Simulation summary

triclinic In6CPN [P-1, #2]; r²SCAN; density: 7.032 g cm⁻³; average distance from each atom to its closest neighbor: 2.395 angstrom; cell parameter a: 6.291 angstrom; b: 7.268 angstrom; cell length c: 8.071 angstrom; average bond length from N to its 6 closest atoms: 2.450 angstrom
Mg2La8In [C2/m], (001) surface, 7.6 Å film; GGA-PBEsol; calculated electronic band gap: 0.0 eV
rhombohedral BaGa [R-3m, #166], neutral native Ga interstitial, in the barium-rich limit, using a cell of 28 atoms; GGA-PBEsol (remark: doubtful); energy of formation: 1.1 eV
tetragonal La12In3Ga [P4/mmm, #123], substitutional Hf on the La site (site 3 of 5), 1/24 substitution; PET-OMat-S (machine-learned potential); ΔE_sub: 0.8 eV
tetragonal TiAu2Sn [P4/mmm, #123], neutral Ti antisite on the Sn site, 32-atom simulation cell; GGA-PBEsol; electronic density of states near the Fermi level (within about 0.4 eV): 0.795 states/eV per atom
monoclinic HfZrTi2O8 [P2, #3]; r²SCAN; E_f: -3.6 eV/atom
Cd5Zn3S8 [P3m1], Ag substituting for Cd (site 2 of 5), 1 in 15; HSE; calculated largest energy gap near the Fermi level: 1.979 eV; calculated HOMO-LUMO gap: 0.000 eV
CuHg2InSe4 [Cm], neutral In vacancy, 32-atom cell, from the pure elements; PET-OMat-S (machine-learned potential); energy of formation: 2.5 eV
RuAl8 [I4/mmm], (001) surface, 7.8 Å film; GGA-PBEsol; surface energy: 1.3 J/m^2
YRh2PdGa4 [R-3m], (11-20) surface, 6.3 Å film; r²SCAN; electronic density of states near the Fermi level (within about 0.2 eV): 0.527 states/eV per atom
monoclinic RuBi2O6 [C2/m, #12], substitutional Ge on the Bi site (8-fold site), 1/8 substitution; BEEF-vdW (remark: doubtful: it includes the strain energy of another functional's geometry); ΔE_sub: -0.2 eV
Pd6Sn2Si, (10-10) film, about 12 Å thick (on the ordered crystal's own axes), with Ag for the outermost Pd; GGA-PBEsol; average distance from each atom to its closest neighbor: 2.534 angstrom; thickness between the outermost atoms: 10.53 angstrom; distance from a substituent to the closest unsubstituted atom of the slab: 2.705 angstrom
triclinic Mg4ZnSTe4 [P1, #1]; r²SCAN+rVV10; E_f: -1.0 eV/atom
trigonal La3Rh2In3 [P31m, #157], neutral La antisite on the In site, supercell size: 24 atoms, reference: pure elements; r²SCAN; energy of formation: 0.7 eV
TiTa2NbC4 [P4/mmm], (110) surface, 8.8 Å film; r²SCAN+SOC; work function Φ: 3.5 eV
Hf4InGa [P4/mcc], neutral In vacancy, 24-atom cell, from the pure elements; GGA-PBEsol; energy of formation: 1.5 eV
tetragonal ZrTaIr2 [P4/mmm, #123], neutral Ir antisite on the Zr site, 32-atom simulation cell; r²SCAN+SOC; electronic density of states near the Fermi level (within about 0.4 eV): 0.722 states/eV per atom
orthorhombic MgCuSb [Pnma, #62], substitutional Mn on the Cu site, 1/8 substitution; r²SCAN; cell parameter a: 7.354 angstrom; b: 4.272 angstrom; cell length c: 7.554 angstrom; mean dopant-site bond length (CN = 9): 2.841 angstrom; ΔV/V (per-atom volumes): 1.292 %
rhombohedral Zn3In2Se6 [R3, #146]; GGA-PBEsol; B0: 43 GPa
In4S5Br, 2D form, distant pair; HSE; calculated largest energy gap near the Fermi level: 2.059 eV; calculated HOMO-LUMO gap: 0.336 eV
tetragonal Pd4Cu5 [I4/mmm, #139]; r²SCAN+rVV10; electronic density of states near the Fermi level (within about 0.2 eV): 0.485 states/eV per atom
monoclinic CdSbO2Cl(110) [P2_1/m, #11], d_slab = 13.2 Å; DFT-LDA; valence band maximum below the vacuum level: 6.6 eV
Mg2Zn5S6Se [R3m], In substituting for Zn (site 5 of 5), 1 in 15; vdW-DF2 (remark: doubtful: it includes the strain energy of another functional's geometry); ΔE_sub: 1.5 eV
monoclinic Sc6Mn3Al2GaC3 [C2/m, #12]; r²SCAN; mean atomic volume: 15 A^3/atom
cubic LaCrF6(001) [Fm-3m, #225], d_slab = 4.2 Å; HSE12s; electron affinity (EA): 3.2 eV
monoclinic MnCoO4 [C2/m, #12], substitutional Cr on the Mn site, 1/6 substitution; HSE06+D3(BJ); calculated largest energy gap near the Fermi level: 2.231 eV; calculated HOMO-LUMO gap: 2.231 eV; total magnetic moment per cell: 23 μ_B; max. atomic spin moment ms: 2.778 μ_B
Cd3Zn2Se3S2 [Cm]; PET-OMat-S (machine-learned potential); Hill-averaged shear modulus GH: 20.41 GPa; VRH-averaged elastic modulus E: 54.01 GPa; maximum phonon frequency at Γ (simulation cell): 284.4 1/cm; νH: 0.323; polycrystalline longitudinal elastic wave velocity vl: 3.964 km s⁻¹; vt (polycrystal): 2.026 km s⁻¹
orthorhombic Pt2GeSn(100) [Pmmn, #59], d_slab = 11.9 Å; HSE (remark: doubtful); electronic density of states near the Fermi level (within about 0.2 eV): 0.267 states/eV per atom
Au2Sn3 [R-3c], (10-11) surface, 11.7 Å film; TM; work function Φ: 4.4 eV
rhombohedral La4In3(11-20) [R-3, #148], d_slab = 14.6 Å; r²SCAN; calculated electronic band gap: 0.0 eV
trigonal LaAg3Sb2(10-10) [P-3m1, #164], d_slab = 8.0 Å; HISS (remark: doubtful: it includes the strain energy of another functional's geometry); surface energy: 0.8 J/m^2
hexagonal CsScS2(11-20) [P6_3/mmc, #194], d_slab = 7.7 Å; HISS; valence band maximum below the vacuum level: 5.0 eV